Computed values

MACE-MPA-0 (machine-learned potential) predicts that YNi<sub>3</sub>Si<sub>2</sub> (P6/mmm) has a min. optical phonon freq. at Γ (imag. as negative) of 71.72 cm-1.
rMS-RPBEl gives CaPdP (P6<sub>3</sub>/mmc) (-2% (10-10) biaxial strain) a density of states within about 0.2 eV of the Fermi energy of 0.576 states/eV per atom, an E<sub>strain</sub> of 7.085 meV per atom and a mean biaxial stress (tension positive) of -2.810 GPa.